Calculated properties

According to DFT-PBE, orthorhombic KLaZr₂O₆ (Amm2, #38) (at 4 GPa) has an a of 8.320 angstrom, a unit-cell parameter b of 5.803 angstrom, a c-axis lattice parameter of 5.842 angstrom, a crystallographic density Dx of 5.375 g cm⁻³, an average nearest-neighbour interatomic distance of 2.187 angstrom and a ⟨dNN⟩ (Zr site, 6-fold coordination) of 2.081 angstrom.
According to PBE+D3(BJ), monoclinic CuSbCl₄ (C2/m, #12) has a ΔEf of -0.69 eV atom⁻¹.
According to BLYP, monoclinic YLuSi₂O₇ (C2/m, #12) has a me* of 0.51 m0.
At the DFT-PBEsol level, orthorhombic CsRbGeBrI₅ (Imm2, #44) shows a crystallographic density Dx of 4.792 g cm⁻³, an average nearest-neighbour interatomic distance of 2.961 angstrom, an a of 7.812 angstrom, a unit-cell parameter b of 7.865 angstrom, a c-axis lattice parameter of 11.34 angstrom and a ⟨dNN⟩ (Ge site, 6-fold coordination) of 2.716 angstrom.
According to PET-MAD-S 1.6 (machine-learned potential), ScYAlN3 (P3m1) has a GH of 120.9 GPa, an E_VRH of 298.9 GPa, a c11 of 355.3 GPa, a c12 of 124.3 GPa, a c13 of 79.08 GPa and a c33 of 422.2 GPa.
According to DFT-PBE, Pd4Se3S5 (R3) has a density of states within about 0.4 eV of the Fermi energy of 0.600 states/eV per atom.
At the revPBE level, rhombohedral InGaO₃ (R3c, #161) shows a calculated lowest direct band-gap energy E_dir of 1.288 eV. Experimentally, InGaO3 (β-Ga2O3 type, C2/m) has a band gap of 3.3 eV (approximate).
According to DFT-PBE, rhombohedral ScGaBi₂O₆ (R3, #146) (+1.6% uniaxial strain along [11-20]) has an E_strained − E_unstrained of 1.133 meV per atom and a σ_uniaxial (tensile > 0) of 1.895 GPa.